At the transition-state theory on ωB97M-V//r2SCAN+rVV10 level, the reaction O-H* + SiMe2(NMe2)2 → O-SiMe2(NMe2)* + HNMe2 (SiMe2(NMe2)2 = bis(dimethylamino)dimethylsilane) on amorphous Al<sub>2</sub>O<sub>3</sub> with 7.2 OH per 100 Å² of surface (surface cell area 1.11 nm², p = 10 Pa) (remark: r2SCAN+rVV10 missed its lab check on sticking probabilities; a higher saddle may lie on the way; one patch of a glass that a learned potential made; the slab has a lower form) shows an Arrhenius activation energy referenced to the adsorbed state at 250 °C of 0.91 eV, a log k (base 10, k in s⁻¹) for the surface reaction from the adsorbed state at 250 °C of 2.9, a common logarithm of the rate coefficient for the reverse process (per second) at 250 °C of 11.1 and a log10 of the reaction probability at 250 °C of -4.9.
At the r²SCAN level, an O atom (bonded to 2 Ga and 1 Zn at 1.83 to 1.94 Å) in am-InGaZnO<sub>4</sub> (pristine structure from quench run 5) (remark: such values missed their lab check; a learned potential made the glass) shows a ¹⁷O C_Q of 5.11 MHz and a η<sub>Q</sub> of 0.68.